{"compound": "ZrV3Mo2N6", "space_group": "No. 156", "system": "chromium-on-molybdenum substitution (site 1 of 2), 16.7% Cr-doped", "method": "HSEsol", "density of electronic states g(E) within roughly 0.4 eV on either side of the Fermi level [states/eV per atom]": 0.358}
{"compound": "In4Al2P2SbAs3", "space_group": "No. 6", "method": "r2SCAN", "hole eff. mass (directional harmonic avg.) [m_e]": 0.134, "median energy of optical excitations [eV]": 4.144, "energy relative to the composition-weighted average of In2AlPAs2 and In2AlPSb2 in their Pm forms [meV/atom]": 13.83}
{"compound": "Pb3CdS4", "space_group": "No. 44", "system": "neutral sulfur monovacancy (next to 2 Cd and 3 Pb), 24-site supercell, all Δμ = 0 relative to the elemental phases", "method": "r2SCAN+rVV10", "defect formation energy [eV]": 2.65}
{"compound": "Pb2CdS2Se", "space_group": "No. 139", "method": "LDA", "elastic modulus C33 [GPa]": 148.4, "elastic modulus C44 [GPa]": 15.90, "polycrystalline Poisson's ratio ν (Hill average)": 0.302}